First-principles data

At the r²SCAN level, CuIn$_2$ (space group Fm$\bar{3}$m) shows an E$_{form}$ of -0.07 eV atom⁻¹.

According to HSE06, Sc$_4$Hf$_2$AlInC$_2$ (space group I4/mmm) has an E$_{form}$ of -0.72 eV atom⁻¹.

According to r2SCAN+SOC, Sc$_4$In$_3$N$_7$ (space group R3m) (remark: doubtful: it includes the strain energy of another functional's geometry) has an E$_{form}$ of -1.20 eV atom⁻¹.

According to r2SCAN+rVV10, Sn2Zn3SeTe4 (space group R-3m) has an E$_{form}$ of -0.29 eV atom⁻¹.

At the r²SCAN level, CaSnTe2 (space group R-3m) shows an E$_{form}$ of -1.04 eV atom⁻¹.

At the optB86b-vdW level, Be$_3$Cd$_2$Zn$_2$Se$_7$ (space group R3m) shows an E$_{form}$ of -0.63 eV atom⁻¹.

According to TM, YCu$_4$Al$_2$ (space group I4/mmm) (remark: doubtful: it includes the strain energy of another functional's geometry) has an E$_{form}$ of -0.32 eV atom⁻¹.

At the SevenNet-0 (machine-learned potential) level, WMoRu5Ag (space group Amm2) shows an E$_{form}$ of 0.13 eV atom⁻¹.

At the PET-MAD-S 1.6 (machine-learned potential) level, LiZrIrPb (space group F$\bar{4}$3m) shows an E$_{form}$ of -0.50 eV atom⁻¹.

According to HSE06, La2PtO2 (space group I4/mmm) (remark: doubtful: it includes the strain energy of another functional's geometry) has an E$_{form}$ of -2.72 eV atom⁻¹.

As measured, BaF2 (Fm-3m) has a formation enthalpy of -286.9 kcal/mol (single crystal, 298 K). According to optB88-vdW, cubic barium fluoride (initial space group C2/m) has an E$_{form}$ of -4.29 eV atom⁻¹.

According to revTPSS, ScRhH6 (space group R-3m) has an E$_{form}$ of -0.16 eV atom⁻¹.